| Compound | Space group | System | Functional | Result |
|---|---|---|---|---|
| Pd4BaB | #62 | (100) face, top layer Ba, then 2 Pd | r2SCAN meta-GGA | Δz of surface Ba (positive away from the slab center) 0.19 Å |
| antifluorite PtK2Cl6 | - | (110) face, top layer 2 Cl, then K2PtCl2 | r2SCAN+rVV10 | Δz of surface Cl (positive away from the slab center) -0.07 Å |
| Ba2GeSe4 | #11 | (10-1) face, top layer Ba, then Se | r2SCAN+rVV10 | Δz of surface Ba (positive away from the slab center) -0.27 Å |
| Cd2CaP2 | #164 | (10-11) face, top layer Cd, then P | r2SCAN meta-GGA | Δz of surface Cd (positive away from the slab center) -0.41 Å |
| CaZnO2 | Pnma | (101) surface, ending in Zn over O | r2SCAN meta-GGA | Δz of surface Zn (positive away from the slab center) -0.30 Å |
| Sc7Ga3N2 | Cmmm | (110) surface, ending in half a plane of Ga over Sc and Ga | r2SCAN meta-GGA | Δz of surface Ga (positive away from the slab center) -0.27 Å |
| Ba2Si3O8 | #14 | (001) face, top layer O, then Ba, 2 O, BaSi, O, 2 O, Si, 2 O, Si, Si, 2 O, Si, 2 O, O, BaSi and O | r2SCAN meta-GGA | Δz of surface O (positive away from the slab center) -0.10 Å |
| NbS3-I | #2 | (001) face, top layer 2 S, then 2 S and Nb | r2SCAN+rVV10 | Δz of surface S (positive away from the slab center) 0.01 Å |
| Ba2TaO3N | Cmcm | (011) surface, ending in Ba2TaO3N over Ba2TaO3N | r2SCAN meta-GGA | Δz of surface Ta (positive away from the slab center) -0.19 Å; Δz of surface Ba (positive away from the slab center) -0.05 Å; Δz of surface N (positive away from the slab center) 0.06 Å |
| Ga12SrO19 | #194 | (10-10) face, top layer Sr (out of SrGa6O2), then O, half a layer of O, Ga6O2 (out of SrGa6O2) and 2 O | r2SCAN meta-GGA | Δz of surface Sr (positive away from the slab center) -0.17 Å |
| Sr3Ge2B6O16 | P-1 | (011) surface, ending in O over SrO | r2SCAN meta-GGA | Δz of surface O (positive away from the slab center) -0.05 Å |
| Sc5SiS4 | #87 | (110) face, top layer ScS, then ScS and ScSi | r2SCAN meta-GGA | Δz of surface Sc (positive away from the slab center) -0.19 Å; Δz of surface S (positive away from the slab center) 0.09 Å |
| rhodonite (Mn4CaSi5O15) | - | (01-1) face, top layer half a layer of O, then Mn (out of MnO), O (out of MnO), half a layer of O and Si | r2SCAN+U | Δz of surface O (positive away from the slab center) 0.01 Å |
| Ba2TeF2 | #139 | (103) face, top layer F, then Ba | r2SCAN+rVV10 | Δz of surface F (positive away from the slab center) -0.05 Å |
| Rh2HoGe2 | #139 | (103) face, top layer Rh, then Ge | r2SCAN meta-GGA | Δz of surface Rh (positive away from the slab center) -0.37 Å |
| In8IrO8 | Fm-3m | (110) surface, ending in 2 In over 2 O | r2SCAN meta-GGA | Δz of surface In (positive away from the slab center) -0.30 Å |
| VSiO3 | #15 | (110) face, top layer O, then V | r2SCAN+U | Δz of surface O (positive away from the slab center) 0.01 Å |
| CaTe2O5 | #14 | (010) face, top layer O (out of TeO), then Ca, Te, Te (out of TeO) and O | r2SCAN meta-GGA | Δz of surface O (positive away from the slab center) 0.01 Å |
| Pr2AlGe6 | C2/m | (110) surface, ending in 2 Ge over Ge | r2SCAN meta-GGA | Δz of surface Ge (positive away from the slab center) -0.17 Å |
| B2 WTa | - | (100) face, top layer half a layer of Ta, then W | r2SCAN meta-GGA | Δz of surface Ta (positive away from the slab center) -0.25 Å |
| V4SnS8 | #216 | (110) face, top layer S (out of VS), then half a layer of S, V (out of VS), SnV2S4, VS, 2 S, VS and SnV2S4 | r2SCAN meta-GGA | Δz of surface S (positive away from the slab center) -0.08 Å |
| In2HgTe2 | #11 | (100) face, top layer Te, then In, Te and HgIn | r2SCAN+rVV10 | Δz of surface Te (positive away from the slab center) 0.11 Å |
| VUCsO6 | #14 | (100) face, top layer Cs, then O | r2SCAN meta-GGA | Δz of surface Cs (positive away from the slab center) -0.42 Å |
| orthorhombic PtSi | - | (100) face, top layer Si, then 2 Pt | r2SCAN meta-GGA | Δz of surface Si (positive away from the slab center) -0.08 Å |